Simulation summary

Stillinger-Weber (force field) gives ordered ZnS0.2Se0.4Te0.4 (#160) (uniaxial [11-20] strain of +1.2%) a cell volume per atom of 24.7 Å^3/atom. SevenNet-0+D3(BJ) (machine-learned potential) predicts that Bi3As5O12 (#1) (remark: without LO-TO splitting) has a highest phonon wavenumber at q = 0 (without LO–TO splitting) of 752 cm^-1. PET-MAD-S 1.6 (machine-learned potential) gives CdAg2Sn (#225) an enthalpy of formation of 0.08 eV atom⁻¹. GGA-PBE gives InGaN2 (P3m1) a length of lattice vector a of 3.398 Å, a lattice constant c of 5.562 Å, a density ρ of 6.345 g cm⁻³ and an average distance from each atom to its closest neighbor of 2.017 Å.